Task: estimate the r2SCAN+rVV10 result for one H2O molecule in a-SiO2 (passing through a ring of 8 Si and 8 O at one periodic cell's bottleneck, centred 2.16 Å from the nearest atom of the undisturbed structure, closest contact 2.00 Å between H of the gas and O of the glass) (remark: this method missed its lab check on average over such films; a learned potential made the glass).
Answer: barrier to permeation (highest point of the easiest path through the glass, relative to the free gas) 0.11 eV, barrier to diffusion (highest point of the easiest path through the glass, relative to the lowest site) 0.65 eV and zero-point correction to the barrier to permeation 0.10 eV

Task: estimate the PBE0-D3(BJ) on r2SCAN+rVV10 geometries result for one NH3 molecule in Si27C18O45H54 supercell representing low-k OSG (SiCOH) with 2 terminal methyls per 3 Si (remark: not checked against measurements; the glass is a bond-switching model; in some cells a lower path may be missing, or what the saddle joins is unconfirmed, or the barrier is only a lower bound for its path, or the top is approximate, as no saddle converged).
Answer: barrier to permeation (highest point of the easiest path through the glass, relative to the free gas, median over 5 cells) -0.02 eV and barrier to diffusion (highest point of the easiest path through the glass, relative to the lowest site, median over 5 cells) 0.36 eV